First-principles data

Si cluster model SiH(SiH3)2-H undergoing Si-H oxidation by aqueous HO2⁻ (multistep oxidation in 1 M etchant with 3 extra explicit solvent waters) was studied in LC-ωPBE-D3(BJ)/SMD//B3LYP-D4 (remark: this method missed its lab check), where its ΔG of the reactant complex vs. separated reactants (25 °C) equals 29.5 kJ/mol, its Gibbs free energy of the first transition state (Si-O bond formation) relative to the separated reactants at 25 °C equals 36.4 kJ/mol, its Gibbs free energy of the intermediate (adduct) relative to the separated reactants at 25 °C equals 28.0 kJ/mol, its G_rel of TS2 (H–O formation + Si–H scission + O–O scission + H transfer, 25 °C, zero at isolated reactants) equals 107.8 kJ/mol and its relative free energy of the product complex (PC) at 25 °C, with the sum of the isolated reactants set to zero equals -411.5 kJ/mol.
Within ωB97M-V/SMD//B3LYP-D4, Si nitride Si-N scission by H3PO4 (Si(NH2)(OH)2-NH2 cluster, aqueous phase) (3 added explicit waters, c(etchant) = 1 mol/L, along the associative path) (remark: this method missed its lab check) is found to have a ΔG of the reactant complex vs. separated reactants (25 °C) of -15.8 kJ/mol, a Gibbs free energy of the first transition state (Si-O bond formation) relative to the separated reactants at 25 °C of 4.5 kJ/mol, a ΔG(INT1, adduct) at 25 °C relative to separated reactants of -31.8 kJ/mol, a TS2 free energy vs. free reactants (2 H transfers, 25 °C) of -10.4 kJ/mol, a relative Gibbs energy of the adduct INT2 (25 °C, separated reactants as zero) of -65.6 kJ/mol and a Gibbs free energy of TS3 (Si-N bond cleavage) relative to the separated reactants at 25 °C of -31.1 kJ/mol.
Within ωB97M-V/SMD//B3LYP-D4, the Si–N bond-breaking reaction between H2PO4⁻ and a cluster mimicking silicon nitride (Si(OH)3-NHSiH3) under aqueous conditions (3 added explicit waters, c(etchant) = 1 mol/L, along the associative path) (remark: this method missed its lab check) is found to have a ΔG of the reactant complex vs. separated reactants (25 °C) of 4.7 kJ/mol, a Gibbs free energy difference ΔG at 25 °C of transition state 1 (Si-O formation accompanied by H transfer) with respect to the sum of the isolated reactants of 60.9 kJ/mol, a Gibbs free energy of the intermediate (adduct) relative to the separated reactants at 25 °C of 0.0 kJ/mol, a relative free energy of TS2 at 25 °C (Si-N cleavage, separated reactants taken as zero) of 4.2 kJ/mol and a relative free energy of the product complex (PC) at 25 °C, with the sum of the isolated reactants set to zero of -26.5 kJ/mol.
the aqueous cleavage of the Si-O bond of Si(NH2)(OH)2-OSiH3 (a cluster model of silicon oxynitride) by H3PO4 (3 further explicit waters, etchant at 1 mol/L, associative path) was studied in ωB97M-V/SMD//B3LYP-D4 (remark: this method missed its lab check), where its ΔG of the reactant complex vs. separated reactants (25 °C) equals -0.3 kJ/mol, its ΔG(INT1, adduct) at 25 °C relative to separated reactants equals -35.9 kJ/mol, its relative Gibbs energy of the adduct INT2 (25 °C, separated reactants as zero) equals 23.7 kJ/mol, its Gibbs free energy of TS3 (Si-O bond cleavage) relative to the separated reactants at 25 °C equals 31.6 kJ/mol and its relative free energy of the product complex (PC) at 25 °C, with the sum of the isolated reactants set to zero equals 17.7 kJ/mol.
Within DLPNO-CCSD(T)/CBS//B3LYP-D4 plus ωB97M-V/SMD solvation, the hydrolytic cleavage of the Si–H bond in Si(SiH3)2F-H (a cluster representing silicon) in liquid water (3 additional explicit water molecules, pure water, associative mechanism) (remark: this method missed its lab check) is found to have a ΔG of the reactant complex vs. separated reactants (25 °C) of 22.3 kJ/mol, a Gibbs free energy of the intermediate (adduct) relative to the separated reactants at 25 °C of 85.9 kJ/mol, a G(TS2) − G(separated reactants) for the Si–H bond-breaking and H-transfer step at 25 °C of 89.3 kJ/mol and a relative free energy of the product complex (PC) at 25 °C, with the sum of the isolated reactants set to zero of -61.0 kJ/mol.
Si nitride Si-N scission by HF (Si(NH2)2F-NHSiH3 cluster, aqueous phase) (2 added explicit waters, c(etchant) = 1 mol/L, along the associative path) was studied in ωB97M-V/C-PCM//B3LYP-D4 (remark: this method missed its lab check), where its ΔG of the reactant complex vs. separated reactants (25 °C) equals 33.4 kJ/mol, its ΔG(INT1, adduct) at 25 °C relative to separated reactants equals -46.4 kJ/mol, its relative Gibbs energy of TS2 at 25 °C (forming Si–O bond, 2 H transfers, separated reactants = 0) equals 13.1 kJ/mol, its relative Gibbs energy of the adduct INT2 (25 °C, separated reactants as zero) equals -78.2 kJ/mol, its G(INT3, adduct) − G(separated reactants) at 25 °C equals -17.9 kJ/mol and its Gibbs free energy of the fourth transition state (H transfer) relative to the separated reactants at 25 °C equals -19.8 kJ/mol.
Within ωB97M-V/C-PCM//B3LYP-D4, the aqueous cleavage of the Si-N bond of Si(NH2)2-NH in the ring Si(NH2)2NH(SiH2NH)2 (a cluster model of silicon nitride) by F⁻ (3 added explicit waters, c(etchant) = 1 mol/L, along the associative path) (remark: this method missed its lab check) is found to have a ΔG of the reactant complex vs. separated reactants (25 °C) of 33.5 kJ/mol, a ΔG(INT1, adduct) at 25 °C relative to separated reactants of 51.9 kJ/mol, a relative free energy of the second transition structure (H transfer) at 25 °C, with the sum of the isolated reactants set to zero of 83.4 kJ/mol, a relative Gibbs energy of the adduct INT2 (25 °C, separated reactants as zero) of 77.0 kJ/mol, a G(INT3, adduct) − G(separated reactants) at 25 °C of 77.8 kJ/mol and a Gibbs free energy of TS3 (Si-N bond cleavage) relative to the separated reactants at 25 °C of 83.4 kJ/mol.
the aqueous cleavage of the Sn-O bond of Sn(CH3)(OH)2-OSn(OH)2CH3 (a cluster model of a tin-oxo resist) by HO2⁻ (keeping its O-O bond) (3 further explicit waters, etchant at 1 mol/L, a path on which the metal first binds the new group) was studied in r2SCAN-D4/SMD//B3LYP-D4 (remark: this method missed its lab check; includes the metal's uptake of water; the metal may hold too few waters; forms with a further bridge, which can be much lower, were left out), where its ΔG of the reactant complex vs. separated reactants (25 °C) equals -42.0 kJ/mol, its Gibbs free energy of the first transition state (Sn-O bond formation) relative to the separated reactants at 25 °C equals -30.8 kJ/mol, its Gibbs free energy of the first intermediate (bond intact, new non-water ligand on the metal) relative to the separated reactants at 25 °C equals -42.1 kJ/mol, its TS2 free energy vs. free reactants (2 H transfers, 25 °C) equals -34.7 kJ/mol, its Gibbs free energy of the second intermediate (bond intact, new non-water ligand on the metal) relative to the separated reactants at 25 °C equals -56.8 kJ/mol and its relative free energy of the product complex (PC) at 25 °C, with the sum of the isolated reactants set to zero equals -36.1 kJ/mol.
the aqueous cleavage of the Si-F bond of Si(OSiH3)3-F (a cluster model of fluorinated SiO2) by H3PO4 (3 further explicit waters, etchant at 1 mol/L, associative path) was studied in ωB97M-V/SMD//B3LYP-D4 (remark: this method missed its lab check), where its ΔG of the reactant complex vs. separated reactants (25 °C) equals 29.5 kJ/mol, its Gibbs free energy of the intermediate (adduct) relative to the separated reactants at 25 °C equals 50.3 kJ/mol, its ΔG_TS2 (Si-F breaking + H transfer, T = 25 °C, relative to the free reactants) equals 73.0 kJ/mol and its relative free energy of the product complex (PC) at 25 °C, with the sum of the isolated reactants set to zero equals 44.5 kJ/mol.
Within ωB97M-V/C-PCM//B3LYP-D4, the aqueous cleavage of the Si-O bond of Si(OH)3-OAs(OH)2 (a cluster model of arsenic-doped oxide) by HF (3 further explicit waters, etchant at 1 mol/L, associative path) (remark: this method missed its lab check) is found to have a ΔG of the reactant complex vs. separated reactants (25 °C) of 17.6 kJ/mol, a Gibbs free energy of the first transition state (Si-F bond formation) relative to the separated reactants at 25 °C of 49.0 kJ/mol, a Gibbs free energy of the intermediate (adduct) relative to the separated reactants at 25 °C of 32.3 kJ/mol, a ΔG_TS2 (Si-O breaking + H transfer, T = 25 °C, relative to the free reactants) of 40.7 kJ/mol and a relative free energy of the product complex (PC) at 25 °C, with the sum of the isolated reactants set to zero of -2.1 kJ/mol.
the aqueous cleavage of the Zr-N bond of Zr(OH)3-NH2 (a cluster model of the oxidised surface of a nitride of Zr) by HF2⁻ (3 further explicit waters, etchant at 1 mol/L, a path on which the metal first binds the new group) was studied in LC-ωPBE-D3(BJ)/SMD//B3LYP-D4 (remark: this method missed its lab check; includes the metal's uptake of water; the metal may hold too few waters), where its ΔG of the reactant complex vs. separated reactants (25 °C) equals -91.9 kJ/mol, its Gibbs free energy of the first transition state (Zr-F bond formation) relative to the separated reactants at 25 °C equals -56.1 kJ/mol, its Gibbs free energy of the first intermediate (bond intact, new non-water ligand on the metal) relative to the separated reactants at 25 °C equals -128.5 kJ/mol, its Gibbs energy of the Zr–F bond-forming transition state (TS2) at 25 °C measured from the reactants at infinite separation equals -96.8 kJ/mol, its Gibbs free energy of the second intermediate (bond intact, new non-water ligand on the metal) relative to the separated reactants at 25 °C equals -155.7 kJ/mol and its Gibbs free energy of TS3 (Zr-N bond cleavage) relative to the separated reactants at 25 °C equals -108.9 kJ/mol.
Within LC-ωPBE-D3(BJ)/SMD//B3LYP-D4, Ga-P bond oxidation in an aqueous medium with Cl2 as the oxidizing agent (GaP represented by a Ga(OH)2(H2O)-PH2 cluster) (multistep oxidation in 1 M etchant with 3 extra explicit solvent waters) (remark: this method missed its lab check; includes the metal's uptake of water; the metal may hold too few waters) is found to have a ΔG of the reactant complex vs. separated reactants (25 °C) of 4.4 kJ/mol, a Gibbs energy of the first intermediate relative to the separated reactants (with the bond whole and no new group other than water on the metal after the oxidant has split, 25 °C) of -223.6 kJ/mol, a Gibbs energy of the second intermediate relative to the separated reactants (with the bond whole and no new group other than water on the metal after the oxidant has split, 25 °C) of -242.6 kJ/mol, a Gibbs energy of the third intermediate relative to the separated reactants (with the bond whole and a new group other than water on the metal after the oxidant has split, 25 °C) of -250.3 kJ/mol, a ΔG‡ of TS4 (Ga–P bond scission) measured from the separated reactants at 25 °C of -239.6 kJ/mol and a relative free energy of the product complex (PC) at 25 °C, with the sum of the isolated reactants set to zero of -364.1 kJ/mol.